DFT (r2SCAN) predicts that Mn2Ca2O2SeS in Cm has a m_e* of 0.88 m0.
DFT (r2SCAN) predicts that Ta2Th2O9 in C2221 has a m_e* of 2.50 m0.
r2SCAN+rVV10 gives CrSe2 in P63/mmc a m_e* of 1.30 m0.
r2SCAN+U predicts that WGaSr2O6 in P21/c has a m_e* of 1.80 m0.
DFT (r2SCAN) gives PdCuF4 in Pc a m_e* of 5.70 m0.
r2SCAN+rVV10 gives MgCaCs2As2 in Ibam a m_e* of 0.55 m0.
r2SCAN+U+rVV10 predicts that Mn3Sb5O9I3 in P-1 has a m_e* of 1.60 m0.
r2SCAN+rVV10 gives VRb3O3Se in R3c a m_e* of 12.00 m0.
DFT (r2SCAN) predicts that As2O5 in P212121 has a m_e* of 0.42 m0.
r2SCAN+U predicts that FeMnLi3O6 in C2 has a m_e* of 3.50 m0.
DFT (r2SCAN) predicts that CuInO5P in Pnma has a m_e* of 7.30 m0.
r2SCAN+rVV10 gives AuMgCsS2 in Cmme a m_e* of 0.44 m0.
r2SCAN+rVV10 gives K2PtAs2 in Cmcm a m_e* of 0.69 m0.
r2SCAN+rVV10 gives K2NaBP2 in C2/m a m_e* of 1.50 m0.
r2SCAN+rVV10 gives CdLiK2Br5 in Cmc21 a m_e* of 0.43 m0.
r2SCAN+rVV10 gives Li3K2I5 in C2/m a m_e* of 0.33 m0.
r2SCAN+U predicts that V2Y2O7 in P-1 has a m_e* of 7.50 m0.
DFT (r2SCAN) gives HgFr2F4 in I4/mmm a m_e* of 0.53 m0.
DFT (r2SCAN) gives Li2NbO2N in C2/c a m_e* of 0.43 m0.
r2SCAN+rVV10 gives Bi4Te3Se3 in R3m a m_e* of 0.21 m0.
DFT (r2SCAN) gives Sr3In2(PO4)4 in P21/c a m_e* of 0.52 m0.
DFT (r2SCAN) predicts that PbBa4O5 in I4 has a m_e* of 0.72 m0.
r2SCAN+rVV10 predicts that C14H8Cl2N2O in P-1 has a m_e* of 4.40 m0.
r2SCAN+rVV10 gives CsTlCdCl6 in P312 a m_e* of 1.50 m0.